DFT results

rVV10 gives trigonal TiSnTe₄ (space group P3m1) a DOS within ~0.2 eV of E_F of 0.668 states/eV per atom. DFT (LDA) gives hexagonal Ti₂ZnN (space group P6₃/mmc) (-2.4% uniaxial strain along [1-100]) a DOS within ~0.2 eV of E_F of 0.610 states/eV per atom. r²SCAN+D3(BJ)-ATM predicts that CsNaPdH2 (space group I4mm) (+1.5% biaxial strain in the (001) plane) (remark: doubtful) has an orientationally averaged electronic relative permittivity ε_r,∞ of 6.515 and a direction-averaged n(0) of 2.553. GFN1-xTB (tight binding) gives orthorhombic Ga₂Al₂P₃Sb (space group Cmm2) a K_0 of 70 GPa. DFT-PBEsol gives tetragonal AgSc₂In (space group P4/mmm) (remark: without LO-TO splitting) a top zone-centre optical mode of 238 cm-1. AM05 gives tetragonal ScZr₃Ga₂ (space group P4̄m2) a cell volume per atom of 20.0 Å³ per atom. DFT-r2SCAN gives MgGdPtGe2 (space group I-4m2) (remark: without LO-TO splitting) a top zone-centre optical mode of 313 cm-1. DFT-PBEsol predicts that tetragonal VGe₂ (space group I4/mmm) has an enthalpy of formation of -0.23 eV/atom. mBEEF gives trigonal K₂SrO₂ (space group P3̄m1) (remark: doubtful: it relaxed to a cell whose proportions differ from the given one's by over 8%) a hole effective mass (harmonic mean over directions) of 2.959 m_0. DFT (LDA) predicts that Ca4Au (space group Pm-3m) has a DOS within ~0.2 eV of E_F of 1.068 states/eV per atom. DFT-PBEsol predicts that trigonal Ge₅Si₂C (space group P3m1) (-1.5% uniaxial strain along [11-20]) has a DOS within ~0.2 eV of E_F of 0.097 states/eV per atom, an elastic strain energy of 1.813 meV per atom and an applied uniaxial stress (σ > 0 for tension) of -2.001 GPa. DFT-HSE06 predicts that tetragonal GaVO₄ (space group I4̄) (at 4 GPa) (remark: without LO-TO splitting) has a top zone-centre optical mode of 965 cm-1. DFT-r2SCAN gives tetragonal Ag₂ZnSnS₄ (space group I4̄) (at 2 GPa) (remark: without LO-TO splitting) a top zone-centre optical mode of 353 cm-1. PET-OMAD-S (machine-learned potential) gives In4GaP3Sb2 (space group R3m) (remark: without LO-TO splitting) a top zone-centre optical mode of 315 cm-1. r²SCAN+SOC gives orthorhombic HfPtGe (space group Pnma) (remark: doubtful: it includes the strain energy of another functional's geometry) a ΔE (vs. F4̄3m phase) of 126.4 meV per atom. DFT-r2SCAN predicts that monoclinic YScIn₂N₄ (space group C2/m) has a shortest In nearest-neighbour distance of 2.299 angstrom and a largest In–ligand distance in the first coordination shell of 2.430 angstrom. DFT-r2SCAN predicts that trigonal Ac₂NOCl (space group P3m1) has a static dielectric constant of 11.9. DFT-HSE06 gives GaO (space group Immm) (+1.5% biaxial strain in the (001) plane) a calculated E_g of 2.91 eV. AM05 gives trigonal YGa₂Si₂ (space group P3̄m1) a cell volume per atom of 19.5 Å³ per atom. PET-MAD-S 1.6 (machine-learned potential) gives orthorhombic Ta₂Al (space group Fmmm) a cell volume per atom of 17.1 Å³ per atom. DFT-PBEsol gives orthorhombic LaAg₄In (space group Cmmm) an intrinsic resistivity at 300 K of 21.4 micro-ohm cm. HSEsol predicts that rhombohedral NiSnF₆ (space group R3̄) (at 5 GPa) has a maximum local spin moment of 1.792 Bohr magnetons. r²SCAN+rVV10 gives tetragonal YSc₃Pd₄ (space group P4/mmm) a DOS within ~0.2 eV of E_F of 0.602 states/eV per atom. MACE-MPA-0 (machine-learned potential) predicts that rhombohedral W₃N₂ (space group R3̄c) (remark: doubtful: it relaxed to a cell whose proportions differ from the given one's by over 8%) has a cell volume per atom of 11.3 Å³ per atom.